Calculated properties

Crystal  Case  Method  Average nearest-neighbor distance ⟨dNN⟩ [Å]  Extent of the slab's atomic coordinates along the surface normal [Å]  Shortest interatomic distance [Å]
body-centered tetragonal In  (0 0 1) face, 9.1 Å film  PBE  3.365  6.985  3.365